Computed values

| compound | space group | method | heat of formation [eV atom⁻¹] |
|---|---|---|---|
| AgGa2Te3I | Cm | r2SCAN+rVV10 | -0.36 |